BF3 adsorbed on Mo(110), with half a layer of O in threefold hollows (2×1), coverage 0.89 per nm², intact by r2SCAN+rVV10 → shortest bond from adsorbate F to surface Mo 2.22 Å, shortest bond from adsorbate B to surface O 1.53 Å, largest change in B-F bond length on adsorption 0.183 Å
amorphous Al$_{2}$O$_{3}$ with 7.2 OH/nm², reaction MoCl5 → MoCl4* + Cl* at a full inhibitor layer of acetic acid (bound by AcOH + OH* → C2H3O2* + H2O; 5.4 per nm²), less one molecule per cell,, surface cell area 1.11 nm², p = 10 Pa by transition-state theory on optB88-vdW//r2SCAN+rVV10 (remark: not checked against measurements; a structure isn't fully relaxed; from a constrained structure, not a true saddle; one patch of a glass that a learned potential made; the product can fall back, so it assumes a further step that takes 1 s; the reference layer relaxed to a lower form; the slab has a lower form; with estimated vibrations) → log10 of the net rate per site in s⁻¹, ignoring competing reactions (250 °C) -26.1, log10 of the net rate per site in s⁻¹, ignoring competing reactions (400 °C) -23.3, log10 of the net rate per site in s⁻¹, ignoring competing reactions (550 °C) -21.6
H$_{3}$PO$_{4}$-promoted hydrolytic cleavage of the Si–N bond of Si(OSiH$_{3}$)$_{2}$(NH$_{2}$)-NHSiH$_{3}$ (a cluster representing silicon oxynitride) in water, 3 added explicit waters, c(etchant) = 1 mol/L, along the associative path by PBE0-D3(BJ)/SMD//B3LYP-D4 (remark: this method missed its lab check; probably overstates the barrier, as another protonated group would leave first; ωB97M-V's Si-N barriers are far below those from measured etch rates) → Gibbs energy barrier at 25 °C (largest rise from the reactants or any minimum reached first) 36.3 kJ/mol, log10 of the Eyring rate per bond in s⁻¹ (25 °C, 1 mol/L of etchant) 6.4
amorphous InGaZnO4 (cooled at 3 K/ps), O atom (bonded to 1 In, 1 Ga and 1 Zn; 2.78 Å from the defect) at an O vacancy (charge +2; the missing O was bonded to 2 In, 1 Ga and 1 Zn; nearest metals Zn at 2.0 Å, In at 2.4 Å, Ga at 2.6 Å, In at 2.8 Å and Zn at 3.2 Å) by HSE06 on r2SCAN geometries (remark: such values missed their lab check; a learned potential made the glass) → quadrupole coupling C_Q of ¹⁷O 4.51 MHz
amorphous phase of In-Ga-Zn-O with 1:3:2 cation stoichiometry, O atom (bonded to 1 In, 1 Ga and 1 Zn; 3.08 Å from the defect) at an O vacancy holding two H (charge +2; as one H on metal and a hydroxyl; the missing O was bonded to 2 Ga and 1 Zn; nearest metals Ga at 1.9 Å, Ga at 2.0 Å, Zn at 2.9 Å, Ga at 3.3 Å and Ga at 3.3 Å) by r²SCAN (remark: not checked against measurements; a learned potential made the glass; without the cell's charged background, about 0.2 eV higher per unit of positive charge; with the core hole its sign may differ) → initial-state O 1s binding-energy shift (relative to its element's mean in the defect-free film) -0.18 eV, initial-state O 1s binding-energy shift (relative to the same atom without the defect) -0.12 eV
GaCl$_{3}$ on (2×1) Si$_{0.5}$Ge$_{0.5}$(100) with the dimer dangling bonds saturated by hydrogen, one H per dimer atom, molecularly adsorbed at 0.82 per nm² by rev-vdW-DF2//r2SCAN+rVV10 (remark: not checked against measurements; one random arrangement of the alloy; counts from the monomer, though the vapour can be largely dimers; at best metastable, as a reacted form is lower in r2SCAN+rVV10) → adsorption energy (negative if bound) -0.68 eV
gaseous In(OH2), name: aquaindium by ωB97M-V//ωB97X-D3(BJ) → In 5p share of the orbital emptied by vertical ionization 93 %, share of the orbital emptied by vertical ionization that lies outside the free atoms' occupied shells 7 %, root-mean-square radius of the orbital emptied by vertical ionization 2.2 Å
regular O atom near the a-HfO$_{2}$/a-InGaZnO$_{4}$ interface, 2.7 Å into the amorphous InGaZnO4 from interface 1, total charge +1, reaction: O-H → H on another O, sought towards the channel's middle by HISS (remark: one path at one site in one model; may include a change elsewhere in the stack; not checked against measurements) → forward barrier 0.71 eV, reverse barrier 0.38 eV, reaction energy (final less initial state) 0.33 eV
CoSi2 [Fm-3m], free-standing 0.42 nm diameter [100] nanowire, 6 atoms per repeat, as Co2Si4 by r²SCAN (remark: magnetic here, unlike the bulk, perhaps spuriously) → largest atomic magnetic moment 0.95 μB, lowest atomic magnetic moment (negative if opposed to the largest) 0.00 μB, net sum of the atomic magnetic moments (per 6-atom cell) 1.90 μB
amorphous In-Zn oxide (In:Zn = 5:1), O atom (bonded to 3 In and 1 Zn at 2.08 to 2.26 Å), defect-free, quenched sample 2 by r²SCAN (remark: such values missed their lab check; a learned potential made the glass; the sign means little, as η is near 1) → quadrupole coupling C_Q of ¹⁷O 2.05 MHz, field-gradient asymmetry η 0.92
fcc Ir(111) / melt-quenched TaN (≈ 15 Å) / fcc Ir(111) trilayer, lowest-energy pick from 3 small samples, bottom up, close-packed rows parallel, leads twinned with respect to each other by r2SCAN + Landauer transport (remark: this method missed its lab check on sharp joins of pure metals; a learned potential made the glass) → specific resistance 6.50 fΩ m², mean electron reflection probability 92.5 %, Landauer conductance per area 0.1424 ×10¹⁵ S/m²
InGaZnO4 (R3m) with Sn on 25% of the Zn sites (3.1×10²¹ cm⁻³), crystal with Ga and Zn in separate layers, periodic array of neutral dopants, at the undoped r2SCAN lattice, no spin-orbit coupling by LAK on r2SCAN geometries (remark: not checked against measurements) → calculated mean energy of the Sn s level in the gap (above the valence band edge) 2.96 eV, calculated bottom of the Sn s level in the gap (above the valence band edge) 2.44 eV, calculated top of the Sn s level in the gap (above the valence band edge) 3.18 eV, filling of the Sn s level in the gap 100 %, share on Sn of the Sn s level in the gap 31 %
aqueous cleavage of the Al-O bond of [Al(OH)3-OSi(OH)3]⁻ (a cluster model of a silicate of Al) by water, 3 extra explicit H2O, pure water, hydrolysis reaction by r2SCAN-D4/SMD//B3LYP-D4 (remark: this method missed its lab check; the metal has fewer neighbors than in many solids, so may react far more easily than its film; the metal may hold too few waters; ωB97M-V's barriers on metals are below measured ones; forms with a further bridge, which can be much lower, were left out) → Gibbs energy barrier at 25 °C (largest rise from the reactants or any minimum reached first) 54.9 kJ/mol, log10 of the Eyring rate per bond in s⁻¹ (25 °C, in pure water) 3.2
ferroelectric orthorhombic HfO$_{2}$, Co interstitial defect (Co$_\text{i}$) by r²SCAN → Bader charge of the Co atom (defect charge +3) 1.35 e, Bader charge of the Co atom (defect charge +1) 0.79 e, Bader charge of the Co atom (defect charge 0) 0.42 e, Bader charge of the Co atom (defect charge -1) 0.04 e
gas-phase negative ion formation via e⁻ + AsFCl → AsF⁻ + Cl by r2SCAN-D4//ωB97X-D3(BJ) (remark: not checked against measurements) → thermochemical threshold energy at 0 K 2.42 eV
polar orthorhombic (Pca21) Hf0.5Zr0.5O2 with Mg on 3.12% of the cation sites and compensating vacancies on 1.56% of the O sites, (111) film at -1% biaxial strain, one quasi-random Zr16Hf15MgO63 cell by r2SCAN+rVV10 → volume per cation site 33.16 Å³, mean polar displacement of the anions from their fluorite sites 0.279 Å, mean in-plane stress (positive if tensile) -3.5 GPa
beryllium-doped Hf$_{0.5}$Zr$_{0.5}$O$_{2}$, antipolar orthorhombic phase (Pbca), 9.38% of cation sites doped, 4.69% of oxygen sites vacant as compensation, stress-free, Zr$_{15}$Hf$_{14}$Be$_{3}$O$_{61}$ SQS supercell, one configuration by r2SCAN+rVV10 (remark: not checked against measurements) → calculated band gap (counting any defect levels) 4.2 eV
LaPd [Cmcm] by PBEsol (remark: not checked against measurements) → ballistic conductance per area (across the (111) plane) 0.664 ×10¹⁵ S/m², ballistic conductance per area (mean over all planes) 0.622 ×10¹⁵ S/m²
gas-phase dissociative electron attachment e⁻ + PdH(acac) → Pd(acac)⁻ + H, acac: acetylacetonato by r2SCAN-D4//ωB97X-D3(BJ) (remark: not checked against measurements) → thermochemical threshold energy at 0 K 1.78 eV
the reaction SiClN(CH3)2* → SiN(CH3)2* + Cl* on Si-terminated Mo5Si3(110) by optB88-vdW//rev-vdW-DF2 (remark: not checked against measurements) → reaction energy (each species adsorbed separately) -0.51 eV
neutral Sr atom interacting with a neutral Sn atom in vacuum, zero of energy at infinitely separated atoms, lowest electronic state obtained by scalar-relativistic PBE0 (remark: not checked against measurements) → interaction energy (0.7 Å apart) 960.8 eV, interaction energy (0.8 Å apart) 579.9 eV, interaction energy (0.9 Å apart) 358.8 eV, interaction energy (1 Å apart) 231.2 eV, interaction energy (1.1 Å apart) 154.3 eV, interaction energy (1.2 Å apart) 105.3 eV
neutral Ca atom interacting with a neutral Y atom in vacuum, most stable electronic state found by scalar-relativistic r2SCAN → highest occupied orbital energy (1.2 Å apart) -3.50 eV, highest occupied orbital energy (1.3 Å apart) -3.38 eV, highest occupied orbital energy (1.4 Å apart) -3.13 eV, highest occupied orbital energy (1.5 Å apart) -2.74 eV, highest occupied orbital energy (1.6 Å apart) -2.47 eV, highest occupied orbital energy (1.8 Å apart) -2.24 eV
gas-phase reaction TaCl4(OH) → TaCl4 + OH by r2SCAN-D4//PBE0-D3(BJ) (remark: not checked against measurements) → bond dissociation enthalpy at 298 K 423.4 kJ/mol
gas-phase reaction RuO4 + Si(OH)(CH3)(OSiH3)2 → RuO3(OSi(CH3)(OSiH3)2)(OH), second reactant: a molecular model of a silanol beside a methyl; surface modeled: a low-k organosilicate by ωB97X-D3(BJ) (remark: a species has a lower, rearranged form) → reaction entropy at 298 K and 1 bar -181.5 J/(mol K), zero-point contribution to the reaction enthalpy 8.3 kJ/mol